First-principles data

Crystal & Space group & Case & Theory & Result \\
\hline
CsSrAs & Pnma & - & HSE06+D3 & computed band gap 2.24 eV \\
LiZnP & P4/nmm & - & r2SCAN meta-GGA & formation energy -0.60 eV/atom \\
Co$_{2}$AlGe$_{2}$ & P-3m1 & compare: unasked & BEEF-vdW & formation energy in BEEF-vdW -0.222 eV per atom; spread of the formation energy over BEEF-vdW's ensemble 0.081 eV per atom \\
LaLuBiO2 & P4/mmm & - & r2SCAN+rVV10 & density 8.81 g/cm³; energy above competing phases 60 meV/atom; cohesive energy 6.31 eV/atom; states at Fermi level 0.13 per eV per atom \\
LiBaSn$_{2}$ & Cmcm & - & phonons alone in PBEsol, at 300 K & mean free path of electrons at 300 K 3.1 nm \\
TlO(OH) & R3m & - & r2SCAN+rVV10 & volume 12.3 Å³/atom \\
LuAgTe$_{2}$ & P3m1 & temperature: 300, bands: hse06, carriers: electrons, doping: 19 & AMSET (r2SCAN's bands fitted to HSE06's, with spin-orbit coupling) & mobility of electrons at 300 K by AMSET along the second-best axis 48 cm²/(V s); share of polar phonons in the pure crystal's scattering of electrons at 300 K 90 %; rate at which polar phonons scatter electrons in the pure crystal at 300 K 88.0 per ps; conductivity with 10¹⁹ electrons per cm³ at 300 K by AMSET 80 S/cm; Seebeck coefficient with 10¹⁹ electrons per cm³ at 300 K by AMSET -431 μV/K \\
KSnCl3 & R3c & - & r2SCAN+rVV10 & formation energy -1.62 eV/atom \\